{"compound": "tetragonal Fe4Al3Si", "space_group": "P4/mmm", "method": "r2SCAN", "volume [Å³ per atom]": 11.8}